TASK predicts that a vacant O site near the interface of (001)-oriented monoclinic ZrO₂ on amorphous SiO₂ (2-coordinated site (all Si) in amorphous SiO₂, 4.6 Å away from interface 2) (remark: one site in one model; a metastable level in HSE06; the same calculation in HSE06 missed its lab check) has a (+1/0) charge transition level above the VBM of monoclinic ZrO₂ of 0.12 eV.